Simulation summary

Task: estimate the transition-state theory on r2SCAN+rVV10 result for the etch step *OH + *OH → *O + H2O(g) (H2O forming from OH and a neighbouring OH; once the site has reacted with 2 HCl) on pristine (001) facet of monoclinic-phase ZrO2 (cell area 1.07 nm²) (remark: not checked against measurements; the initial surface may have a lower form; the products lie above the transition state; the surface is metastable, as it has a lower form).
Answer: log10 of the rate constant of crossing the barrier in s⁻¹ (25 °C) -7.2, log10 of the rate constant of crossing the barrier in s⁻¹ (250 °C) 1.5 and log10 of the rate constant of crossing the barrier in s⁻¹ (600 °C) 6.1